Calculations on benzotriazole adsorbed on bare cubic TaN(100), distorted (molecular adsorption, coverage 0.65 nm⁻²) with r²SCAN+rVV10 (remark: the thin slab distorts; the surface is metastable, as it has a lower form) yield a shortest bond from adsorbate N to surface Ta of 2.11 Å, a largest change in N-N bond length on adsorption of 0.155 Å, a largest change in C-N bond length on adsorption of 0.076 Å and a largest change in C-C bond length on adsorption of -0.017 Å.

With r²SCAN+rVV10, we obtain for SiMe2(NMe2)2 adsorbed on bare Ta(110) (coverage 0.81 per nm², intact) (remark: at best metastable, as a reacted form is lower in r2SCAN+rVV10) a shortest bond from adsorbate N to surface Ta of 2.38 Å, a largest change in Si-N bond length on adsorption of 0.091 Å, a largest change in C-N bond length on adsorption of 0.052 Å and a largest change in Si-C bond length on adsorption of -0.014 Å.